DFT results

With r2SCAN, we obtain for C3Hf2S3Ti4 [#15] an EFG Vzz (Hf) of -1.80 ×10²¹ V/m², a Hf quadrupolar asymmetry parameter ηQ of 0.58, an absolute value of eQV_zz/h at the hafnium nucleus of 147 MHz and a highest zero-field quadrupole resonance frequency of the Hf nuclei of 30.3 MHz.

With r2SCAN, we obtain for InMg5Zn2 [#140] an absolute value of eQV_zz/h at the indium nucleus of 145 MHz and a highest zero-field quadrupole resonance frequency of the In nuclei of 24.1 MHz.

With r2SCAN, we obtain for Ti2ZnIn [P4/mmm] a per-atom electron population of the occupied In(5p) states of 2.9 and an indium 5p band centre (filled states only, Fermi level at zero) of -2.91 eV.

With r²SCAN+rVV10, we obtain for La5SSb4 [#87] a product of resistivity and electron mean free path along the least favourable axis of 43.0 ×10⁻¹⁶ Ω m².